Computed values

According to TASK, an O vacancy near the interface of amorphous Al2O3 on amorphous In3GaZn2O8 (5.2 Å into the amorphous In3GaZn2O8 from interface 2, at a site bonded to 2 In + 2 Zn) (remark: one site in one model; the glass itself may hold the carrier; a lower structure may be missing; the same calculation in HSE06 missed its lab check) has a transition level above valence band of amorphous In3GaZn2O8 (+2/0) of 1.48 eV.
According to HSE06, interstitial O near the interface of amorphous HfO2 on amorphous In3GaZn2O8 (2.8 Å into the amorphous HfO2 from interface 1, bonded to 3 Hf + 1 O at charge +2, bonded to 3 Hf at charge -2) (remark: one site in one model; one charge is only metastable; the glass itself may hold the carrier; the defect moves or rebonds away from this site; a charge may be bound only by the small cell; this method missed its lab check) has a transition level above valence band of amorphous In3GaZn2O8 (+2/+1) of -0.20 eV, a transition level below conduction band of amorphous In3GaZn2O8 (+2/+1) of 2.46 eV, a transition level above valence band of amorphous HfO2 (+2/+1) of 0.25 eV, a transition level below conduction band of amorphous HfO2 (+2/+1) of 5.31 eV, a transition level above valence band of amorphous In3GaZn2O8 (+1/0) of -0.36 eV and a transition level below conduction band of amorphous In3GaZn2O8 (+1/0) of 2.63 eV.